## Sn₂BaO₃(001) slab (#74), 10.3 Å thick film
LAK results
conduction band minimum below the vacuum level: 3.01 eV

## Cs2Ga2As2O (C2/m), (110) surface, 3.8 Å film
r2SCAN+D4 results
conduction band minimum below the vacuum level: 1.47 eV

## antifluorite Mg2Ge (Fm-3m), (111) surface, 3.7 Å film
HSE06@PBE results
conduction band minimum below the vacuum level: 2.59 eV

## SiAsS (#2), 2D slab, thickness of 2 layers
HLE17 results
conduction band minimum below the vacuum level: 4.68 eV

## MnCr2O8, sheet
PBEsol results
conduction band minimum below the vacuum level: 7.19 eV

## In4HgSe3 (Pmn21), (110) surface, 12.0 Å film
PBEsol results
conduction band minimum below the vacuum level: 3.96 eV

## Cu₂Ca₂AsSb(11-20) slab (#187), 8.6 Å thick film
r2SCAN results
conduction band minimum below the vacuum level: 3.17 eV

## GdCrO₃ (gadolinium chromite) (#62), (001) surface, 10.5 Å thick film
HSE06 results
remark: not the ground state
conduction band minimum below the vacuum level: 2.49 eV